Sn<sub>3</sub>C<sub>5</sub> (space group P-43m) was studied in PBEsol (remark: doubtful), where its mean density of states in a window of roughly ±0.2 eV centred on E<sub>F</sub> equals 0.161 states/eV per atom. Within PBEsol, Hf4Zr3Sn (space group Pmm2) is found to have a mean density of states in a window of roughly ±0.2 eV centred on E<sub>F</sub> of 0.916 states/eV per atom. Si<sub>4</sub>GeSn<sub>3</sub> (space group P2) (+1% uniaxial strain along [010]) was studied in r2SCAN, where its mean density of states in a window of roughly ±0.2 eV centred on E<sub>F</sub> equals 0.016 states/eV per atom, its energy relative to the unstrained structure equals 0.652 meV per atom and its axial stress under uniaxial loading (tensile positive) equals 0.879 GPa. V<sub>2</sub>SeS (space group P-6m2) was studied in r2SCAN+D3(BJ)-ATM, where its mean density of states in a window of roughly ±0.2 eV centred on E<sub>F</sub> equals 0.869 states/eV per atom and its mean magnitude of the group velocity on the Fermi surface equals 3.013 10⁵ m/s. An isolated sheet of NbWMoS<sub>6</sub> was studied in PBEsol, where its mean density of states in a window of roughly ±0.2 eV centred on E<sub>F</sub> equals 0.347 states/eV per atom. Within rev-vdW-DF2, Ge<sub>2</sub>Ga<sub>2</sub>Te<sub>5</sub> (space group P-3m1) (+0.8% biaxial strain in the (0001) plane) (remark: doubtful) is found to have a mean density of states in a window of roughly ±0.2 eV centred on E<sub>F</sub> of 0.393 states/eV per atom and an energy relative to the unstrained structure of 0.904 meV per atom. InGa<sub>3</sub>PSb<sub>3</sub> (space group R3m) (on the lattice of InGa3AsSb3) was studied in r2SCAN (remark: doubtful), where its mean density of states in a window of roughly ±0.2 eV centred on E<sub>F</sub> equals 0.015 states/eV per atom. Within PBE, TaNbO<sub>4</sub> (space group Cmmm) is found to have a mean density of states in a window of roughly ±0.2 eV centred on E<sub>F</sub> of 0.484 states/eV per atom.